Compound, Symmetry, Theory, Result
BaO5Y2Zn, Pnma, GGA-PBE, optical dielectric constant 4.54
wurtz-stannite AgCd2GaS4, -, GGA-PBEsol, formation enthalpy -0.58 eV atom⁻¹